1. NiSi (Pnma), Bi migration by the vacancy mechanism, on Si's site, paired with a vacancy of Si, axes b < a < c, rich limits set by the pure elements or spontaneous vacancies, ignoring other compounds: optB86b-vdW on r2SCAN geometries (remark: the same calculation in r2SCAN missed its lab check; diffusion in real samples may be far faster) activation energy of diffusion with equilibrium vacancies (Ni-rich) 1.56 eV, activation energy of diffusion with equilibrium vacancies (Si-rich) 2.54 eV
2. nickel disilicide (Fm-3m, cubic), vacancy-mediated migration of Pt, on Si's site, paired with a vacancy of Si, rich limits set by the pure elements or spontaneous vacancies, ignoring other compounds: RPBE on r2SCAN geometries (remark: the same calculation in r2SCAN missed its lab check; a lower, disordered structure isn't counted; may not be converged with the cell's size; an upper bound; diffusion in real samples may be far faster) activation energy of diffusion with equilibrium vacancies (Ni-rich) 1.86 eV, activation energy of diffusion with equilibrium vacancies (Si-rich) 2.33 eV
3. hafnium diboride (P6/mmm, hexagonal), vacancy-mediated migration of Ti, on Hf's site, paired with a vacancy of Hf, rich limits set by the pure elements or spontaneous vacancies, ignoring other compounds: optB86b-vdW on r2SCAN geometries (remark: the same calculation in r2SCAN missed its lab check; may not be converged with the cell's size; diffusion in real samples may be far faster) activation energy of diffusion with equilibrium vacancies (Hf-rich) 10.94 eV, activation energy of diffusion with equilibrium vacancies (B-rich) 7.82 eV
4. niobium (Im-3m, cubic), vacancy-mediated migration of Os, on Nb's site, paired with a vacancy of Nb: r²SCAN (remark: this method missed its lab check on differences between solutes) activation energy of diffusion with equilibrium vacancies 4.67 eV, activation energy of diffusion at a fixed vacancy concentration 1.89 eV